GFN1-xTB (tight binding) run on InAl3P4 in P3m1, #156, sheared by +2.25% between the [0001] and [1-100] axes finished: energy relative to the unstrained cell = 0.918 meV/atom, shear stress = 0.573 GPa
PBEsol run on KF in Fm-3m, #225, +0.8% biaxial strain parallel to (111) finished: energy relative to the unstrained cell = 0.189 meV/atom, mean in-plane stress, positive in tension = 0.412 GPa
r²SCAN run on CaPtAs2O8 in C2/m, #12, +2% biaxial strain parallel to (001) finished: energy relative to the unstrained cell = 4.004 meV/atom, mean in-plane stress, positive in tension = 2.464 GPa
MACE-MPA-0 (machine-learned potential) run on GaO in Imm2, #44, uniaxial strain ε = -0.5% along [010] finished: energy relative to the unstrained cell = 0.118 meV/atom, uniaxial stress, positive in tension = -0.480 GPa
r²SCAN run on orthorhombic BaSi2 in Pnma, #62, uniaxial strain ε = -3% along [010] finished: energy relative to the unstrained cell = 4.488 meV/atom, uniaxial stress, positive in tension = -1.600 GPa
PBEsol run on BaSnF6 in R-3m, #166, uniaxial strain ε = +1% along [11-20] finished: energy relative to the unstrained cell = 0.276 meV/atom, uniaxial stress, positive in tension = 0.584 GPa
PBEsol run on AgBC4N4 in P-43m, +2.25% uniaxial strain along [111] finished: energy relative to the unstrained cell = 0.584 meV/atom, uniaxial stress, positive in tension = 0.460 GPa
r²SCAN run on AlBP2 in P-4m2, #115, uniaxial strain ε = -1.5% along [110] finished: energy relative to the unstrained cell = 1.594 meV/atom, uniaxial stress, positive in tension = -2.081 GPa
MACE-MPA-0 (machine-learned potential) run on CdZnS2 in R3m, #160, -2.4% uniaxial deformation along [0001], cell otherwise fixed finished: energy relative to the unstrained cell = 4.711 meV/atom, uniaxial stress, positive in tension = -2.750 GPa
CHGNet 0.3.0 (machine-learned potential) run on C40 VSi2 in P6222, #180, uniaxial strain ε = -2.4% along [11-20] finished: energy relative to the unstrained cell = 2.032 meV/atom, uniaxial stress, positive in tension = -2.513 GPa
PBEsol run on BaLaAgS3 in Cmcm, +3% uniaxial strain along [001] finished: energy relative to the unstrained cell = 5.049 meV/atom, uniaxial stress, positive in tension = 2.093 GPa
r²SCAN run on PbGe8Si3 in P3m1, #156, sheared by +2.25% between the [1-100] and [11-20] axes finished: energy relative to the unstrained cell = 1.706 meV/atom, shear stress = 1.047 GPa
PET-OMAD-S (machine-learned potential) run on lithium niobate-type ZnGeO3, uniaxial strain ε = -1% along [11-20] finished: energy relative to the unstrained cell = 0.872 meV/atom, uniaxial stress, positive in tension = -2.969 GPa
LDA run on CsSrH2F in P4/mmm, #123, +3% biaxial strain parallel to (001) finished: energy relative to the unstrained cell = 6.242 meV/atom, mean in-plane stress, positive in tension = 1.546 GPa
MACE-MPA-0 (machine-learned potential) run on ZrSi2-type HfGe2, -3% biaxial strain parallel to (010) finished: energy relative to the unstrained cell = 28.57 meV/atom, mean in-plane stress, positive in tension = -9.109 GPa
PET-OMat-S+D3(BJ) (machine-learned potential) run on In2Al2P3As in R3m, +2% uniaxial strain along [0001] finished: energy relative to the unstrained cell = 3.347 meV/atom, uniaxial stress, positive in tension = 2.346 GPa